## GeSi5 (Imm2), v_Si^0 (next to 4 Si), supercell of 30 atoms
GGA-PBEsol results
computed energy gap between occupied and unoccupied states: 0.000 eV

## θ-Al2O3 (C2/m), v_O^0 (site 2 of 3), supercell of 30 atoms, under aluminum-rich conditions
r2SCAN+D3(BJ)-ATM results
E_f: 1.3 eV